DFT results

compound, symmetry, system, theory, remark, result
clean Ru(0001) surface, -, "C atom (bonded to 2 O, and to 3 Ru of the surface) of intact adsorbed CO2, areal coverage of 0.99 per square nanometer", PBEsol ΔSCF on r²SCAN+rVV10 geometries, not checked against measurements, "C 1s chemical shift from carbon bonded to 2 O in the free CO2 molecule, vacuum-referenced by adding the adsorbate-free surface's work function -5.92 eV"
indium gallium zinc oxide, P2/m, "N-Al pair (N_O–Al_Ga), Ga and Zn ordered in rows, charge +2, spin 1/2, on the O site with 2 Ga and 2 Zn at a mean 1.99 Å, about Cs symmetry, nucleus: O with 2 Ga at 1.87 to 2.17 Å and 2 Zn at 1.97 to 2.00 Å, 3.29 Å from the atom with the most spin, mean of 2 alike", DD-PBE0 on HSE06 geometries, -, "isotropic ¹⁷O hyperfine constant A_iso -3.13 MHz; oxygen-17 anisotropic hyperfine constant b, defined by A∥ = a + 2b -2.32 MHz; ¹⁷O quadrupolar coupling constant CQ -2.57 MHz; site spin magnetisation (Voronoi-cell integration) 0.012 electrons"
wurtzite Al0.67Sc0.33N with Ge on 6.25% of the cation sites and compensating vacancies on 2.08% of the cation sites, -, "stress-free, one quasi-random Al28Sc16Ge3N48 cell", r²SCAN+rVV10, this method missed its lab check, "ε∞,⊥ 5.07; high-frequency relative permittivity ε∞ along c 5.27"
polar orthorhombic (Pca21) Hf0.5Zr0.5O2 with La on 6.25% of the cation sites and compensating vacancies on 1.56% of the O sites, -, "0 GPa, Hf15Zr15La2O63 quasirandom supercell, single configuration", DFT (LDA), -, "average low-frequency dielectric constant at constant strain 23.7; ε11^S (static, a = long axis) 20.9; static dielectric tensor component ε22 at constant strain 25.1; low-frequency dielectric constant along [001], the polar axis, at constant strain 25.1"
"gallium-doped Al0.75Sc0.25N, hexagonal BN-like polymorph with planarity enforced, 8.33% cation-site doping", -, "on a wurtzite-phase (0001) template at 0% epitaxial strain, single quasirandom Al32Sc12Ga4N48 supercell", r²SCAN+rVV10, -, "volume per cation site 20.30 Å^3; axial ratio 1.399; average in-plane normal stress, (σ1 + σ2)/2, tension positive -27.7 GPa"
Au, Fm-3m, "free-standing 0.56 nm diameter [111] nanowire, 10 atoms per repeat, 300 K, current along the wire", RPBE on rescaled r²SCAN geometries, not checked against measurements; partly reconstructed from the ideal cut, ballistic conductance 3.00 G₀; ballistic conductance per unit area 0.913 ×10¹⁵ S/m²; specific ballistic conductance (G/A) divided by its bulk value 1.12; (σ/τ)/(σ/τ)_bulk at equal constant τ 0.977
a-InGaZnO (In:Ga:Zn = 1:1:4), -, "Zn atom (bonded to 4 O; 3.08 Å from the defect) at interstitial H (charge -1; as H on metal; nearest metals Zn at 1.7 Å, In at 2.0 Å, Zn at 2.4 Å, Zn at 3.1 Å and Ga at 3.3 Å)", DFT-r2SCAN, "not checked against measurements; a learned potential made the glass; usually not the lowest form at this charge; without the cell's charged background, about 0.2 eV higher per unit of positive charge; with the core hole its sign may differ", "Zn 1s binding energy shift in the initial-state approximation, relative to the Zn mean in the pristine film -0.11 eV; defect-induced initial-state shift in the Zn 1s binding energy of the same atom -0.07 eV"
reaction Ni(tmeda)(C2H5)Cl* → Ni(tmeda)Cl* + C2H5* on Al/Ni-terminated NiAl(110), -, tmeda: tetramethylethylenediamine, rev-vdW-DF2, -, "transition-state Ni–C bond length for the bond being broken 2.28 Å; TS imaginary mode frequency with a frozen slab (absolute value) 351 cm-1; net atomic Bader charges summed over the adsorbate in the transition state -0.05 e; ZPE correction to Ea,fwd -0.08 eV"
beta-trisilicon tetranitride, -, "O at the N position (O_N), charge -2, spin 1/2, on the N site with 3 Si at a mean 1.74 Å, about C1 symmetry, nucleus: Si with 4 N at 1.71 to 1.74 Å, 5.1 Å from the atom with the most spin", PBEsol on HSE06 geometries, this charge is never the stable one; the isotropic part lacks core polarization, ²⁹Si isotropic hyperfine coupling constant -34.1 MHz; b(²⁹Si) (A∥ = a + 2b) -1.51 MHz
wz-BeO with a cation-site Zn concentration of 16.7%, -, "0 GPa, Be40Zn8O48 quasirandom supercell, single configuration", DFT-HSE06, not checked against measurements, k_t² 0.6 %
reactant complex of the gas-phase ligand exchange Nb((CH3)3CN)(N(CH3)2)3 + AlH3 → NbH((CH3)3CN)(N(CH3)2)2 + AlH2(N(CH3)2), -, total electron spin 0, PW6B95-D3(BJ)//ωB97X-D3(BJ), not checked against measurements, ΔH(298 K) relative to separated reactants -161.1 kJ mol⁻¹
gas-phase reaction Al(CH3CH(CH2)CH3)2(MeCp) → AlH(CH3CH(CH2)CH3)(MeCp) + CH3C(CH2)CH3, -, -, r²SCAN+rVV10//PBE0-D3(BJ), the same calculation in ωB97M-V missed its lab check, molar enthalpy of reaction at 298 K 102.0 kJ mol⁻¹
potassium–gallium neutral-atom pair in isolation, -, "lowest-energy state found, μ > 0 for Ga(δ+) polarity", scalar-relativistic r²SCAN, -, electric dipole moment μ(r = 1.1 Å) -6.13 D; electric dipole moment μ(r = 1.2 Å) -6.44 D; electric dipole moment μ(r = 1.3 Å) -6.66 D; electric dipole moment μ(r = 1.4 Å) -6.80 D; electric dipole moment μ(r = 1.5 Å) -6.87 D; electric dipole moment μ(r = 1.6 Å) -6.90 D
an antiparallel bilayer of Bi2Se3 on InSe in AbbA CbAcB stacking, -, "sites lettered from the bottom, anions in capitals, strained to a common lattice", DFT (LDA), not checked against measurements, calculated energy gap 0.58 eV
aqueous complex formation ([Ni(H2O)6]^2+ + C2H2N3^- = [Ni(C2H2N3)(H2O)5]^+ + H2O), -, "ligand, in any protonation state: 1,2,3-triazole", ωB97M-V/SMD//B3LYP-D4 with no outer waters, this method missed its lab check; the method's mean absolute error on like measurements is 8.1 log units, base-10 logarithm of the binding constant K at 25 °C 10.5; standard Gibbs free energy change for the reaction at 25 °C -59.8 kJ mol⁻¹
a-InGaZnO (In:Ga:Zn = 3:1:2), -, "O atom (neighbours Zn at 1.99 Å (which has 4 O), In at 2.14 Å (5 O), In at 2.30 Å (5 O), In at 2.39 Å (4 O); 2.97 Å from the defect) at an O vacancy (charge 0; the missing O was bonded to 3 In and 1 Zn; nearest metals Zn at 1.5 Å, In at 2.0 Å, In at 2.4 Å, In at 2.7 Å and In at 3.4 Å)", r²SCAN ΔSCF, not checked against measurements; a learned potential made the glass; includes a lasting rearrangement of the glass, "EB(O 1s) − ⟨EB(O 1s, defect-free film)⟩ -0.48 eV"
monoclinic β-Ga2O3 (C2/m) with 2.78% of the O atoms replaced by S (1.6×10²¹ cm⁻³), -, "periodic array of neutral dopants, site beside 3 Ga (1 of them tetrahedral), at the undoped r2SCAN lattice, no spin-orbit coupling", HSE06 on r²SCAN geometries, not checked against measurements; the valence band edge is ill-defined, calculated mean energy of the lowest impurity band in the gap (above the valence band edge) 0.10 eV; calculated bottom of the lowest impurity band in the gap (above the valence band edge) 0.02 eV; calculated top of the lowest impurity band in the gap (above the valence band edge) 0.35 eV; filling of the lowest impurity band in the gap 100 %; share on S of the lowest impurity band in the gap 22 %; share on S's neighbors of the lowest impurity band in the gap 9 %
gaseous SH(NEtMe), -, name: (ethylmethylamido)hydridosulfur, ωB97M-V//ωB97X-D3(BJ), -, S 3p contribution to the orbital occupied by the extra electron in the fragmented anion 93 %; √⟨r²⟩ for the orbital holding the added electron in the fragmented anion 1.6 Å
a-Hf2Si2O5N2, -, "reaction Si-O + H2O → Si-OH + H-O of one molecule with one Si-O bond, one typical bond, r = 1.7 Å, attacked Si with CN_O = 3 and CN_N = 1, leaving O with CN_Si = 2 and CN_Hf = 1, leaving-atom angles to the bond 121°/127°", PBE0-D3(BJ) on r²SCAN+rVV10 geometries, a learned potential made the glass, "calculated Eg (Γ point, unreacted cell without the molecule) 4.96 eV; calculated Γ-point band gap of the supercell in the pre-reaction complex 5.01 eV; calculated transition-state band gap at Γ 4.97 eV; calculated Eg(Γ) of the product cell 4.92 eV"
gaseous ZrMe3, -, name: trimethylzirconium, binary-encounter-Bethe (BEB) theory on Hartree-Fock orbitals with an ωB97M-V threshold, not checked against measurements; Hartree-Fock's electronic state may differ from DFT's, peak electron-impact total ionization cross section (TICS) 14.7 Å²; peak position of the electron-impact ionization cross section 67 eV
loss of I⁻ from WO2I2 on gas-phase electron attachment to leave neutral WO2I, -, -, PBE0-D3(BJ)//ωB97X-D3(BJ), not checked against measurements, thermochemical onset at 0 K 0.32 eV
wurtzite GaN co-doped with Mg (16.7% of cation sites) and Zr (16.7% of cation sites), -, "zero stress, one Ga32Mg8Zr8N48 SQS supercell, best unconstrained minimum-energy path found for switching 48 f.u.", r²SCAN+rVV10, not checked against measurements, "transition-state energy for polarization switching, relative to the initial polar state 89.4 meV per formula unit"
amorphous Al2O3 with 7.2 OH per 100 Å² of surface, -, "reaction O-H* + AlMe3 → O-AlMe2* + CH4 (AlMe3 = trimethylaluminium), simulation cell cross-section 1.11 nm²", optB88-vdW//r²SCAN+rVV10, r2SCAN+rVV10 missed its lab check on barriers; a lower path may exist; one patch of a glass that a learned potential made; the slab has a lower form, TS energy relative to separated reactants -1.48 eV
O2 on S's site in free-standing monolayer 1T-HfS2, -, -, rev-vdW-DF2, -, ground-state charge for electron chemical potential at midgap 0.00 e